Calculated properties

When the reaction O-H* + AlMe3 → O-AlMe2* + CH4 (first ligand exchange) on dried amorphous SiO2, with strained, exposed Si and 1.4 free OH per nm² (1.45 nm² supercell) is calculated with ωB97M-V//r2SCAN+rVV10 with a CCSD(T) cluster correction (remark: r2SCAN+rVV10 missed its lab check on barriers; one patch of a glass that a learned potential made), the E_a (relative to the adsorbed state) is 0.55 eV, the E_TS − E(separated reactants) is -0.51 eV and the E_b,rev referenced to the adsorbed products is 1.95 eV.